First-principles data

* delta-Pd2Al3, (11-20) surface plane, 6.3 Å thick film: r2SCAN mean NN distance 2.519 Å, film thickness t from the outermost nuclear positions 4.264 Å, minimum distance between any two atoms 2.502 Å